r2SCAN gives V<sub>6</sub>Mo<sub>5</sub>Ge (space group Immm) a field gradient Vzz (Ge) of 1.88 ×10²¹ V/m², a field gradient's asymmetry (Ge) of 0.47, a quadrupole coupling size (Ge) of 8.90 MHz and a highest NQR line (Ge) of 1.46 MHz.
r2SCAN predicts that BiRhO<sub>3</sub> (space group Cmcm) has a field gradient Vzz (Bi) of -30.9 ×10²¹ V/m², a field gradient's asymmetry (Bi) of 0.13, a quadrupole coupling size (Bi) of 315 MHz, a highest NQR line (Bi) of 52.4 MHz, a field gradient Vzz (Rh) of -4.48 ×10²¹ V/m² and a field gradient's asymmetry (Rh) of 0.53.